Simulation summary

compound & space group & functional & remark & result \\
\hline
Cu$_{2}$RuBr$_{6}$ & R$\bar{3}$ & TM & - & net moment 0.22 μB per atom \\
Sc$_{2}$SnN$_{3}$ & Immm & HSE06 & without LO-TO splitting & top optical phonon 534 cm⁻¹ \\
La$_{2}$Mn$_{2}$O$_{3}$Se$_{2}$ & I4/mmm & PET-OMat-S (machine-learned potential) & - & lowest optical phonon at the zone centre (negative if imaginary) 20.07 cm⁻¹ \\
GaAlP2 & P21/m & r2SCAN & - & bulk modulus 81 GPa \\